Simulation summary

ordered Sr$_{0.25}$Ca$_{0.75}$O$_3$ [C2]
functional: DFT-PBEsol
ΔE$_{mix}$ vs. Aea2 SrO$_3$ and Aea2 CaO$_3$: 1.853 meV per atom
reciprocal of the direction-averaged inverse hole effective mass: 2.083 m₀